Calculated properties

alpha-aluminum oxide, Hg substituting for Al, spin state with total moment 2 μB for defect charge +1 and 1 μB for defect charge 0
functional: DD-r2SCAN
transition level above valence band (+1/0): 2.45 eV
transition level below conduction band (+1/0): 7.70 eV

ordered Hf0.5Zr0.5O2 (Pc), Rh substituting for Hf, N↑ − N↓ equivalent to 1 μB at q = -2 and 0 μB at q = -3, higher-lying local minimum at q = -2
functional: HSE06 hybrid DFT
transition level above valence band (-2/-3): 3.62 eV
transition level below conduction band (-2/-3): 2.00 eV

Al7BN8 (Cm), Li substituting for B, ordered alloy
functional: DD-RSH-CAM
transition level above valence band (+4/+2): 0.92 eV
transition level below conduction band (+4/+2): 4.97 eV
transition level above valence band (+2/0): 0.95 eV
transition level below conduction band (+2/0): 4.94 eV
transition level above valence band (0/-1): 1.32 eV
transition level below conduction band (0/-1): 4.58 eV

2H-molybdenum ditelluride, Gd substituting for Mo
functional: DD-RSH-CAM
remark: the carriers may be the host's own; this method missed its lab check; 4f levels left out
transition level above valence band (0/-1): 0.38 eV
transition level below conduction band (0/-1): 0.76 eV
transition level above valence band (-1/-2): 0.69 eV
transition level below conduction band (-1/-2): 0.45 eV

ZrSiO4 (I41/amd), interstitial P
functional: r2SCAN with HSE06 band edges
remark: a lower state may be missing; an unsure finite-size correction; the host's gap may be too narrow
transition level above valence band (+3/+1): 3.88 eV
transition level below conduction band (+3/+1): 2.57 eV

beta-silicon nitride, Ti substituting for Si complexed with Mg substituting for Si, spin state with total moment 1 μB for defect charge +1 and 0 μB for defect charge 0
functional: HSE06 hybrid DFT
transition level above valence band (+1/0): 0.16 eV
transition level below conduction band (+1/0): 5.60 eV

a vacancy of B beside O on N's site in free-standing monolayer h-BN
functional: r2SCAN+rVV10
remark: an unsure charge correction; such values missed their lab check
transition level above valence band (-1/-2): 5.79 eV
transition level relative to the vacuum level (-1/-2): -0.26 eV

ordered Mg0.75Cd0.25Te (P-43m), Ta substituting for Cd, ordered alloy
functional: r2SCAN+rVV10 with HSE06 band edges
remark: spin-orbit coupling matters here, and is left out; less sure for a partly filled d or f shell; the host's gap may be too narrow
transition level above valence band (+2/+1): 0.69 eV
transition level below conduction band (+2/+1): 2.07 eV
transition level above valence band (+1/0): 2.22 eV
transition level below conduction band (+1/0): 0.53 eV

interstitial Au in amorphous SiO2, cell average, taking the minimum-energy configuration from each cell
functional: HSE06 on r2SCAN geometries
remark: not checked against measurements; a learned potential made the glass; charge or spin leaves the guest in some cells; an electronic state is unsure; this method may prefer other sites; inside a band
transition level above valence band (+3/+2): -0.67 eV

wurtzite gallium nitride, interstitial Ga complexed with P substituting for N, spin state with total moment 1 μB for defect charge +2 and 0 μB for defect charge +1
functional: HSE06 hybrid DFT
remark: one charge is never the lowest (negative U)
transition level above valence band (+2/+1): 1.87 eV
transition level below conduction band (+2/+1): 1.35 eV

ordered In0.25Al0.75As (P-43m), Na substituting for Al, ordered alloy
functional: r2SCAN with HSE06 band edges + a polaron self-interaction correction
remark: not converged with the cell's size; a charge may not be stable
transition level above valence band (-1/-2): 0.98 eV
transition level below conduction band (-1/-2): 1.17 eV

CaF2 (Fm-3m), Rh on Ca's site
functional: r2SCAN with HSE06 band edges
remark: less sure for a partly filled d or f shell; an unsure finite-size correction; a charge may not be stable; the host's gap may be too narrow
transition level above valence band (-2/-3): 8.35 eV
transition level below conduction band (-2/-3): 1.10 eV

hexagonal cadmium selenide, K interstitial defect
functional: r2SCAN+rVV10 with HSE06 band edges + a hydrogenic model with r2SCAN's band mass
remark: a lower state may be missing; spin-orbit coupling matters here, and is left out
transition level above valence band (+1/0): 1.57 eV
transition level below conduction band (+1/0): 0.02 eV

diamond (carbon), H interstitial defect complexed with a substitutional Be impurity, lowest formation energy configuration for each q
functional: r2SCAN meta-GGA
transition level above valence band (0/-1): 0.45 eV
pressure coefficient of the transition level's height above the valence band (0/-1): -2 meV/GPa
pressure coefficient of the transition level's depth below the conduction band (0/-1): 7 meV/GPa

rhombohedral BTO, Be substituting for Ba
functional: DD-RSH-CAM
remark: the carriers may be the host's own; a charge may not be stable
transition level above valence band (+2/0): 1.69 eV
transition level below conduction band (+2/0): 3.50 eV

ordered AlSb0.75As0.25 (P-43m), K interstitial defect, ordered alloy
functional: r2SCAN+rVV10 with HSE06 band edges + a hydrogenic model with r2SCAN's band mass
remark: a lower state may be missing; spin-orbit coupling matters here, and is left out
transition level above valence band (+1/0): 1.40 eV
transition level below conduction band (+1/0): 0.02 eV